DFT results

| compound | case | method | remark | isotropic HFCC (17O) of the atom with the largest spin population, charge state +1 [MHz] |
|---|---|---|---|---|
| interstitial O near the interface of amorphous HfO2 on amorphous InGaZn4O7 | 2.8 Å into the amorphous InGaZn4O7 from interface 1, bonded to 1 In + 1 O + 1 Zn at charge +1, bonded to 1 Ga + 3 Zn at charge -2 | HSE06 | one site in one model; this method missed its lab check | -51.6 |
| O vacancy with Mg in place of Hf beside it near the interface of amorphous HfO2 on amorphous In2O3 | depth in a-HfO2 = 0.0 Å, relative to interface 1 | HSE06 | one site in one model; this method missed its lab check | -74.2 |